Calculated properties

HSE06 (partly with r²SCAN force constants) + T-matrix and Boltzmann transport gives the point defect Ga_C in 4H-silicon carbide (4H, C(h) site, charge state +1, 2 unpaired electrons, free-carrier scattering neglected, defect concentration 1×10²⁰ cm⁻³) (remark: the same calculation in r2SCAN missed its lab check on dopants that give free carriers; the defect's scattering is probably a little low; leaves out scattering by the defect's spin or reorientation; from a small supercell, whose images affect the defect strongly) a 300 K lattice thermal conductivity k⊥c of 151 W/(m K) and a phonon thermal conductivity parallel to the c-axis at room temperature of 136 W/(m K).